DFT results

Compound & Space group & Case & Theory & Result \\
\hline
Ni3Al & Pm-3m & L12 structure, in tension along [100], other stresses relaxed & DFT-r2SCAN & true stress σ at a tensile strain of 1% 1.50 GPa; true stress σ at a tensile strain of 2.5% 4.03 GPa; true stress σ at a tensile strain of 5% 8.68 GPa; true stress σ at a tensile strain of 7.5% 13.4 GPa; true stress σ at a tensile strain of 10% 18.2 GPa \\
gas-phase insertion WH2Cp2 + GeH2 → WH(GeH3)Cp2 & - & - & ωB97X-D3(BJ) & entropy of activation at 298 K and 1 bar (singlet pathway, from separated reactants) -164.4 J/(mol K); ZPE correction to the singlet barrier height measured from the isolated reactants 9.0 kJ/mol \\